CaFeGe2 [Cmcm, #63] was studied in PBEsol+DMFT, where its largest lasting moment of a d shell in the paramagnet equals 1.181 μB, its largest instantaneous moment of a d shell equals 1.994 μB and its mass enhancement of the quasiparticles equals 2.259.
Ti3Te4 [C2/m, #12] was studied in PBEsol+DMFT, where its largest lasting moment of a d shell in the paramagnet equals 0.452 μB, its largest instantaneous moment of a d shell equals 1.679 μB and its mass enhancement of the quasiparticles equals 1.355.
Within PBEsol+DMFT, Pd4Al [I4/m, #87] is found to have a largest lasting moment of a d shell in the paramagnet of 0.012 μB, a largest instantaneous moment of a d shell of 0.676 μB and a mass enhancement of the quasiparticles of 1.051.
Within PBEsol+DMFT, NiCo6Ag [P4/mmm, #123] (under 9 GPa pressure) is found to have a largest lasting moment of a d shell in the paramagnet of 1.254 μB, a largest instantaneous moment of a d shell of 1.741 μB and a mass enhancement of the quasiparticles of 2.980.